First-principles data

crystal & space group & case & theory & result \\
\hline
NbRu3 & I4/mmm, No. 139 & - & r2SCAN & lattice parameter a 3.860 Å; c-axis lattice parameter 7.834 Å; density 11.27 g/cm3; average nearest-neighbor distance ⟨dNN⟩ 2.729 Å; min. Nb–1NN distance 2.729 Å; longest Nb–neighbour distance in the first coordination sphere 2.750 Å \\
BaI2MgS2Sr & I4mm, No. 107 & - & HSE06 & calculated energy gap 3.21 eV \\
Ge2InO7Sc & C2, No. 5 & on the lattice of YScGe2O7 & revTPSS & directionally averaged hole effective mass (harmonic mean) 1.377 m_0 \\
O8V3Zr & Cm, No. 8 & - & MACE-MPA-0 (machine-learned potential) & Voigt–Reuss–Hill shear modulus 49.43 GPa; VRH Young's modulus 132.0 GPa; Poisson's ratio (Voigt–Reuss–Hill average) 0.335; polycrystalline longitudinal sound velocity 7.080 km s⁻¹; vt (polycrystal) 3.527 km s⁻¹; Debye temperature ΘD from the average sound velocity 501.7 K \\